DFT results

Zr3Ta3In2 (I4mm), keeping the Ta3Nb3In2 lattice
functional: DFT-PBEsol
C33: 221.0 GPa
C44: 94.85 GPa
isotropic Poisson ratio (VRH): 0.333
longitudinal sound speed in the polycrystalline material: 4.817 km/s
polycrystalline transverse sound velocity: 2.412 km/s
θ_D from elastic constants: 305.4 K

Pd2BiTe3 (P-3m1)
functional: DFT-PBEsol
C33: 73.21 GPa
C44: 35.27 GPa
isotropic Poisson ratio (VRH): 0.346
longitudinal sound speed in the polycrystalline material: 3.211 km/s
polycrystalline transverse sound velocity: 1.560 km/s
θ_D from elastic constants: 179.4 K

Cs2AgGeBr5Cl (I4mm)
functional: hybrid DFT (HSE06)
C33: 33.52 GPa
C44: 11.25 GPa
isotropic Poisson ratio (VRH): 0.306
longitudinal sound speed in the polycrystalline material: 2.909 km/s
polycrystalline transverse sound velocity: 1.537 km/s
θ_D from elastic constants: 160.9 K

WMoNi2 (P4/mmm)
functional: DFT (r2SCAN)
C33: 351.7 GPa
C44: 155.8 GPa
isotropic Poisson ratio (VRH): 0.329
longitudinal sound speed in the polycrystalline material: 5.645 km/s
polycrystalline transverse sound velocity: 2.851 km/s
θ_D from elastic constants: 404.2 K